Simulation summary

Formula, System, Functional, Remark, Result
a shorted capacitor of tetragonal (P4mm) KNbO3 (001) between VO2-ended SrVO3(001) electrodes, "17 cation planes thick, ending in KO, cubic perovskite SrVO3 strained to fit the film, abrupt single-domain model", RPBE on r2SCAN+rVV10 geometries, "the same calculation in r2SCAN+rVV10 missed its lab check; sensitive to the k-mesh; sensitive to spin; carriers spilled into the film in r2SCAN+rVV10, so barriers and fields reflect a pinned band edge, not the interface; includes any change in the interface's bonding", switching-induced shift of the electron injection barrier (P away from minus toward the electrode) 0.19 eV
shorted metal-ferroelectric-metal structure of Pca2_1 Hf0.5Zr0.5O2(001) with Mo-terminated MoN(0001) as top and bottom electrodes, "single-domain ordered-alloy film of 8 cation layers, abrupt interfaces, NiAs-type MoN coherently strained to the film, cubic fluorite as the polarization reference", spin-polarized r2SCAN+rVV10 on geometries relaxed without spin, the same calculation in r2SCAN+rVV10 missed its lab check; the electrode is strained by up to 8.1%; includes any change in the interface's bonding, switching-induced shift of the electron injection barrier (P away from minus toward the electrode) -0.67 eV
wurtzite AlN(0001) film sandwiched between N-terminated HfN(111) electrodes under short-circuit conditions, "8 cation layers, mismatch taken up by straining the rock-salt HfN, abrupt interfaces, no domain walls", PBEsol with a finer k-mesh on r2SCAN+rVV10 geometries, the same calculation in r2SCAN+rVV10 missed its lab check; includes any change in the interface's bonding, switching-induced shift of the electron injection barrier (P away from minus toward the electrode) -1.61 eV
shorted metal-ferroelectric-metal structure of Pca2_1 ZrO2(001) with Ta-terminated TaN(111) as top and bottom electrodes, "8-cation-layer film, NaCl-type TaN coherently strained to it, single domain, atomically abrupt interfaces, cubic fluorite as the polarization reference", RPBE on r2SCAN+rVV10 geometries, the same calculation in r2SCAN+rVV10 missed its lab check; an electrode reconstructed; includes any change in the interface's bonding, switching-induced shift of the electron injection barrier (P away from minus toward the electrode) -0.54 eV
a shorted capacitor of tetragonal (P4mm) BaTiO3 (001) between V(001) electrodes, "17 cation planes thick, ending in TiO2, bcc V strained to fit the film, abrupt single-domain model", RPBE on r2SCAN+rVV10 geometries, "the same calculation in r2SCAN+rVV10 missed its lab check; the electrode is strained by up to 5.9%; carriers spilled into the film in r2SCAN+rVV10, so barriers and fields reflect a pinned band edge, not the interface; includes any change in the interface's bonding", switching-induced shift of the electron injection barrier (P away from minus toward the electrode) 0.21 eV
SrRuO3/t-PbTiO3 (P4mm)/SrRuO3 (001) junction with SrO-terminated electrodes at zero bias (short circuit), "17 cation planes thick, ending in TiO2, cubic perovskite SrRuO3 strained to fit the film, abrupt single-domain model, with Hf in place of all the outermost cations at its top interface, at the bottom electrode", TASK on r2SCAN+rVV10 geometries, "the same calculation in r2SCAN+rVV10 missed its lab check; sensitive to spin; a band edge is near the Fermi level in r2SCAN+rVV10, so carriers may spill into the film; carriers spilled into the film in r2SCAN+rVV10, so barriers and fields reflect a pinned band edge, not the interface; includes any change in the interface's bonding", switching-induced shift of the electron injection barrier (P away from minus toward the electrode) 2.34 eV
a shorted capacitor of tetragonal (P4mm) PbTiO3 (001) between Pd(001) electrodes, "16 cation planes thick, ending in TiO2 below and PbO above, fcc Pd strained to fit the film, abrupt single-domain model, at the top electrode", r2SCAN+rVV10, "this method missed its lab check; carriers spilled into the film in r2SCAN+rVV10, so barriers and fields reflect a pinned band edge, not the interface; includes any change in the interface's bonding", "switching-induced shift of the electron injection barrier (P away from minus toward the electrode) 0.76 eV; electron barrier change ΔΦ_n upon switching, scaled to the thick-film limit (polarization away from the electrode minus toward it) 1.06 eV; screening length λ_eff 0.051 angstrom"
SrRuO3/t-BaTiO3 (P4mm)/SrRuO3 (001) junction with SrO-terminated electrodes at zero bias (short circuit), "monodomain ferroelectric of 17 cation planes with TiO2 terminations, biaxially strained by -3%, cubic-perovskite-type SrRuO3 epitaxially strained to it, atomically sharp interfaces", r2SCAN+rVV10, "this method missed its lab check; sensitive to spin; carriers spilled into the film in r2SCAN+rVV10, so barriers and fields reflect a pinned band edge, not the interface; includes any change in the interface's bonding", "switching-induced shift of the electron injection barrier (P away from minus toward the electrode) 1.47 eV; electron barrier change ΔΦ_n upon switching, scaled to the thick-film limit (polarization away from the electrode minus toward it) 1.89 eV; screening length λ_eff 0.160 angstrom"
a shorted capacitor of polar (Pca21) Hf0.5Zr0.5O2 (001) between B-ended TiB2(0001) electrodes, "8 cation planes thick, ordered alloy, AlB2-type TiB2 strained to fit the film, abrupt single-domain model, polarization counted from cubic fluorite", PBEsol on r2SCAN+rVV10 geometries, the same calculation in r2SCAN+rVV10 missed its lab check; includes any change in the interface's bonding, switching-induced shift of the electron injection barrier (P away from minus toward the electrode) -0.58 eV
a shorted capacitor of polar (Pca21) Hf0.5Zr0.5O2 (001) between Ti-ended TiN(111) electrodes, "8 cation planes thick, ordered alloy, rock-salt TiN strained to fit the film, abrupt single-domain model, polarization counted from cubic fluorite, with 1/6 O added for each outermost cation at its top interface, at the bottom electrode", PBEsol with a finer k-mesh on r2SCAN+rVV10 geometries, the same calculation in r2SCAN+rVV10 missed its lab check; sensitive to spin; includes any change in the interface's bonding, switching-induced shift of the electron injection barrier (P away from minus toward the electrode) 0.26 eV
wurtzite Ga0.67Sc0.33N(0001) film sandwiched between N-terminated TiN(111) electrodes under short-circuit conditions, "single-domain film of 8 cation layers, zigzag-chain ordering of the minority cation, abrupt interfaces, rocksalt TiN coherently strained to the film", PBEsol with a finer k-mesh on r2SCAN+rVV10 geometries, the same calculation in r2SCAN+rVV10 missed its lab check; includes any change in the interface's bonding, switching-induced shift of the electron injection barrier (P away from minus toward the electrode) 0.56 eV
a shorted capacitor of polar (Pca21) Hf0.5Zr0.5O2 (001) between TaN(110) electrodes, "8 cation planes thick, ordered alloy, rock-salt TaN strained to fit the film, abrupt single-domain model, polarization counted from cubic fluorite", LDA on r2SCAN+rVV10 geometries, the same calculation in r2SCAN+rVV10 missed its lab check; includes any change in the interface's bonding, switching-induced shift of the electron injection barrier (P away from minus toward the electrode) 0.61 eV
metal-ferroelectric-metal stack of (001)-oriented P4mm KNbO3 and Rh(001) electrodes at zero bias, "17 cation planes thick, ending in NbO2, fcc Rh strained to fit the film, abrupt single-domain model", spin-polarized r2SCAN+rVV10 on geometries relaxed without spin, "the same calculation in r2SCAN+rVV10 missed its lab check; sensitive to the k-mesh; carriers spilled into the film in r2SCAN+rVV10, so barriers and fields reflect a pinned band edge, not the interface; includes any change in the interface's bonding", switching-induced shift of the electron injection barrier (P away from minus toward the electrode) 0.65 eV
"MFM capacitor at V = 0 (film: Pca21 Hf0.5Zr0.5O2 (111), both electrodes: Ru (0001))", "10-cation-layer ordered-alloy film, hcp Ru coherently strained to it, single domain, atomically abrupt interfaces, cubic fluorite as the polarization reference", RPBE on r2SCAN+rVV10 geometries, the same calculation in r2SCAN+rVV10 missed its lab check; includes any change in the interface's bonding, switching-induced shift of the electron injection barrier (P away from minus toward the electrode) -0.21 eV
wurtzite Al0.67Sc0.33N(0001) capacitor with short-circuited Ir(110) electrodes, "single-domain film of 8 cation layers, minority cations ordered in zigzag chains, sharp interfaces, fcc Ir electrodes strained to the film lattice", TASK on r2SCAN+rVV10 geometries, the same calculation in r2SCAN+rVV10 missed its lab check; includes any change in the interface's bonding, switching-induced shift of the electron injection barrier (P away from minus toward the electrode) 0.70 eV
wurtzite AlN(0001) capacitor with short-circuited Pt(111) electrodes, "single-domain film of 12 cation layers, abrupt interfaces, fcc-Pt coherently strained to the film", PBEsol on r2SCAN+rVV10 geometries, the same calculation in r2SCAN+rVV10 missed its lab check; an electrode reconstructed; includes any change in the interface's bonding, switching-induced shift of the electron injection barrier (P away from minus toward the electrode) 0.06 eV